Computed values

α-Al2O3, interstitial W (W_{i}), charge +1, spin 1/2, about Ci symmetry, nucleus: Al with 6 O at 1.83 to 1.98 Å, 3.69 Å from the atom with the most spin, mean of 2 alike; r²SCAN on HSE06 geometries (remark: the isotropic part lacks core polarization); ²⁷Al Fermi contact coupling A_iso: 2.97 MHz; axial hyperfine coupling constant b of ²⁷Al with A∥ = a + 2b: 0.54 MHz